{"compound": "cubic La2O7Th2", "space_group": "#227", "method": "r2SCAN+rVV10", "crystal density [g/cc]": 7.75, "E_compound − E_competing phases [meV atom⁻¹]": 128, "cohesive energy E_c [eV/atom]": 7.63}
{"compound": "trigonal Ir2NaNi6Si2Sr5Zn2", "space_group": "#164", "method": "r2SCAN+rVV10", "crystal density [g/cc]": 5.67, "E_compound − E_competing phases [meV atom⁻¹]": 51, "cohesive energy E_c [eV/atom]": 4.10, "electronic DOS g(E_F) [per eV per atom]": 0.57}
{"compound": "rhombohedral Al3O6V", "space_group": "#155", "method": "r2SCAN+U", "crystal density [g/cc]": 4.23}
{"compound": "orthorhombic BaO4RbSb", "space_group": "#62", "method": "DFT (r2SCAN)", "crystal density [g/cc]": 5.00, "E_compound − E_competing phases [meV atom⁻¹]": 23, "cohesive energy E_c [eV/atom]": 4.49}
{"compound": "orthorhombic CrHf2N4", "space_group": "#55", "method": "DFT (r2SCAN)", "crystal density [g/cc]": 10.32, "E_compound − E_competing phases [meV atom⁻¹]": 155, "cohesive energy E_c [eV/atom]": 6.39, "electronic DOS g(E_F) [per eV per atom]": 0.25}
{"compound": "tetragonal B3Bi2Br3", "space_group": "#140", "method": "r2SCAN+rVV10", "crystal density [g/cc]": 5.25, "E_compound − E_competing phases [meV atom⁻¹]": 20, "cohesive energy E_c [eV/atom]": 3.94}
{"compound": "hexagonal Ga2Hf6Rh", "space_group": "#189", "method": "DFT (r2SCAN)", "crystal density [g/cc]": 12.35, "E_compound − E_competing phases [meV atom⁻¹]": 23, "cohesive energy E_c [eV/atom]": 5.98, "electronic DOS g(E_F) [per eV per atom]": 0.97}
{"compound": "Ac3MgIr", "space_group": "Imm2", "method": "r2SCAN+rVV10", "crystal density [g/cc]": 8.92, "E_compound − E_competing phases [meV atom⁻¹]": 23, "cohesive energy E_c [eV/atom]": 4.58, "electronic DOS g(E_F) [per eV per atom]": 0.85}